| formula | space group | case | theory | remark | result | lab value |
|---|---|---|---|---|---|---|
| Zr3Co4Ge4 | Immm | (011) surface | DFT-r2SCAN | - | specific surface energy 1.77 J/m2 | - |
| K₆CdTe₄ | #186 | - | r2SCAN+rVV10 | - | atomic volume 39.3 Å³ per atom | - |
| NaAg₂CuTe₂ | #160 | - | DFT-r2SCAN | - | calculated band gap 0.00 eV | - |
| Zr₂Ti₃Si₄ | #14 | - | DFT-r2SCAN | - | K0 152 GPa | - |
| hexagonal gadolinium indate | - | carriers: electrons | DFT-HSE06 | without spin-orbit coupling | smallest vertical energy difference, up to 5 eV, between the electron band and the next band near the conduction band edge in HSE06 0.92 eV | - |
| MnNb₃₁N₃₂ | #221 | - | DFT-r2SCAN | - | calculated band gap 0.00 eV | - |
| ordered SrZr₀.₇₅Ti₀.₂₅O₃(0 0 1) slab | #2 | against: InP | HSE06, as a correction to r2SCAN+rVV10 | from the mean of two faces 1.9 eV apart; about 1.5 eV more on a face of like energy | ionization energy (HSE06) 5.77 eV; HSE06 electron affinity 1.50 eV | - |
| tetragonal Fe3B | I-4 | (110) surface | DFT-r2SCAN | - | DFT-r2SCAN adsorption energy of atomic hydrogen -0.49 eV; DFT-r2SCAN adsorption energy of atomic sulfur -1.84 eV; hydrogen adsorption energy minus sulfur adsorption energy with the r2SCAN meta-GGA functional 1.35 eV | - |
| Al₃₁Si₁₆BiTe₁₆ | #3 | - | HSEsol | - | magnetic moment per atom 0.00 μB per atom | - |
| beta-PtO2 | Pnnm | interstitial H | DFT-r2SCAN | - | excess volume of the cell with one added H atom over the pristine cell 5.3 Å3; net cell magnetic moment change ΔM for one added H atom 0.00 μ_B | - |
| copper germanate | #2 | - | r2SCAN+U+rVV10 | - | mass per unit volume 6.24 g cm⁻³; decomposition energy (negative if stable) 40 meV atom⁻¹ | CuGeO3 (Pmma): density 5.1 g/cm³ (300 K) |
| SrLaTa₂O₃N₃ | #1 | - | r2SCAN+rVV10 | - | mass per unit volume 8.60 g cm⁻³; decomposition energy (negative if stable) 44 meV atom⁻¹; atomisation energy per atom 7.06 eV per atom | - |